Calculated properties

Formula  Space group  Case  Method  Remark  Result
pristine copper (111) substrate  -  surface Cu atom (bonded to 9 Cu, and to N of the adsorbate; 0.2 Å above the adsorbate-free surface's top heavy atom; one of 2 alike) beside intact adsorbed Sn(NMe2)4, coverage 0.67 per nm²  r2SCAN on r2SCAN+rVV10 geometries  partly dissociated, with a bond stretched by over 18%; at best metastable, as a reacted form is lower  net Bader charge of the copper atom in the ground state 0.20 e; Q_Bader of Cu (final state, incl. core-hole charge) 0.69 e
Ru2Al3  No. 139  Cu diffusing by the vacancy mechanism, on Ru's site, paired with a vacancy of Ru  DFT-r2SCAN  -  net atomic charge of Cu from Bader analysis, lowest-energy state -1.14 e; local magnetic moment on Cu in the most stable configuration 0 μB; defect-induced volume change upon relaxation, lowest-energy state -1.6 Å³; d_min(Cu-Al) in the lowest-energy configuration 2.54 Å; d_min(Cu-Ru) in the lowest-energy configuration 2.85 Å